Calculated properties

an O vacancy near the interface of SiO2 on Si3N4 (model 2) (interface 1, depth 2.2 Å into a-SiO2, 2 silicon neighbors) was studied in HSE06 hybrid DFT (remark: one site in one model; a metastable level; this method missed its lab check), where its unrelaxed trap level (+2 → +1, initial-state geometry) above the valence band top of amorphous Si3N4 equals 2.70 eV, its E(q = +1, geometry of q = +2) − E(q = +1, relaxed geometry) equals 2.29 eV and its configuration coordinate displacement ΔQ for the +2/+1 transition equals 3.9 amu^½ Å.